Computed values

Task: estimate the r²SCAN+U result for triclinic Li2Mn3O8Si2 [P1].
Answer: magnetization M 0.00 μB/atom

Task: estimate the HSE result for monoclinic AlN3SiSr [P21].
Answer: magnetization M 0.00 μB/atom

Task: estimate the r²SCAN result for alpha-Na3PS4.
Answer: magnetization M 0.00 μB/atom

Q: What does r²SCAN+rVV10 give for CuAlSeS [Pmm2]?
A: The mean atomic volume is 19.7 Å³ per atom.

Q: What does HSE give for dimorphite (As4S3)?
A: The computed E_gap is 2.71 eV.

Q: What does r²SCAN+U give for monoclinic CrO6SbSr2 [C2/m]?
A: The magnetization M is 0.00 μB/atom.

In experiments on Bi2Te3 (R-3m), the density is 7.74 g/cm³ (tellurobismuthite).
Q: What does vdW-DF-cx give for alpha-Bi2Te3?
A: The density is 7.84 g/cm^3 and the E_hull (compound itself excluded from the hull) is -54 meV atom⁻¹.

Q: What does r²SCAN give for MnAl4 [I4/m]?
A: The spin-spiral energy gain over the lowest collinear state is 17.9 meV per magnetic atom, the spin-spiral period length 2π/q is 23 Å, the departure from collinearity between the closest mutually rotated neighbouring moments in the spiral is 61 degrees and the spin rotation per unit length along the spiral propagation direction is 160 ° per nm.

Q: What does r²SCAN give for monoclinic PbPr2S8Si2 [Cc]?
A: The shear elastic modulus is 16 GPa and the Young's modulus of elasticity is 43 GPa.

Task: estimate the r²SCAN result for monoclinic S5Sc6 [C2/m].
Answer: shear elastic modulus 52 GPa and Young's modulus of elasticity 133 GPa

Q: What does HSE give for orthorhombic Ca2Pd3Si5 [Ibam]?
A: The computed E_gap is 0.00 eV.

Task: estimate the DD-r²SCANH with spin-orbit coupling result for chalcopyrite CuGaTe2.
Answer: DD-r²SCANH direct–fundamental gap difference E_g,dir − E_g 0.00 eV